SO2Cl2 [Fdd2], element: S, hole: whole by r²SCAN, with a whole hole → first inflection point of the S K-edge with a full core hole 2476.5 eV, energy of the first absorption maximum at the sulfur K edge in the full-core-hole (FCH) approximation 2478.1 eV, X-ray absorption cross section at the first maximum of the sulfur K edge in the full-core-hole approximation 0.498 Mb, position of the most intense feature in the sulfur K-edge spectrum calculated with a full 1s hole 2478.1 eV